DFT results

formula  case  theory  remark  result
amorphous InGaZnO_x (In/Ga/Zn molar ratio 2/1/3)  In atom (bonded to 6 O; to 5 O without the defect; 2.54 Å from the defect) at interstitial H (charge -1; as a hydroxyl; nearest metals Zn at 2.1 Å, Zn at 2.3 Å, Zn at 2.4 Å, In at 2.5 Å and In at 2.7 Å)  LAK on r²SCAN geometries  such values missed their lab check, which had only other elements; a learned potential made the glass; the structure isn't a minimum in HSE06; metals trap two of the electrons, and in HSE06 such forms are almost never as stable as charge +1; includes a lasting rearrangement of the glass  ¹¹⁵In nuclear quadrupole coupling constant (C_Q) 229 MHz
bixbyite In2O3  Mg substitutional on In next to a Mg substitutional on In, charge -1, spin 1/2, on the In site with 6 O at a mean 2.18 Å and the In site with 6 O at a mean 2.19 Å, about C1 symmetry, nucleus: In with 6 O at 2.14 to 2.24 Å, 4.69 Å from the atom with the most spin  PBEsol on HSE06 geometries  this charge is never the stable one; the isotropic part lacks core polarization  Fermi contact hyperfine parameter a of ¹¹⁵In -58.0 MHz; ¹¹⁵In anisotropic HF coupling A_aniso (A∥ = A_iso + 2A_aniso) 4.16 MHz